C/Ni₂Al₃(101̄1) adlayer system with atomic C on the Al termination, slab cell with a surface area of 1.21 nm² | r2SCAN+rVV10//rev-vdW-DF2 (remark: not checked against measurements; the surface itself rearranges; at best metastable in rev-vdW-DF2; lies above a mixture of thinner and denser layers in rev-vdW-DF2) | average formation energy per adsorbate at a coverage of 10.8 nm⁻², relative to gas-phase CH₄ and H₂: 2.26 eV
an adlayer of SiCl on Si/Ti-terminated Ti5Si3(0001), 1.44 nm² cell | optB88-vdW//rev-vdW-DF2 (remark: not checked against measurements; at best metastable in rev-vdW-DF2) | E_f/adsorbate (mean) at 6.9 per nm², gas references SiH₄, HCl and H₂: -1.45 eV | E_f/adsorbate (mean) at 9.0 per nm², gas references SiH₄, HCl and H₂: -1.30 eV